Task: estimate the PBEsol result for carbon as an impurity at the asymmetrical 86° (8 9̄ 1 5)//(4 3̄ 1̄ 1̄5) boundary in h.c.p. ruthenium (lowest arrangement found, 7.72 solute atoms per nm²) (remark: not checked against measurements; the solute changed the boundary's structure; a lower structure may exist).
Answer: segregation energy from its most stable site in bulk Ru (negative if bound) (mean per solute atom) -1.41 eV